First-principles data

| Compound | Space group | Method | Bulk elastic modulus [GPa] | lab value |
|---|---|---|---|---|
| hexagonal ZnSe | - | PBE | 57 | ZnSe (zincblende, F-43m): bulk modulus = 64.7 GPa (low-temperature limit) |
| monoclinic PtAgCu<sub>4</sub> | Cm | PET-OMat-S (machine-learned potential) | 146 | - |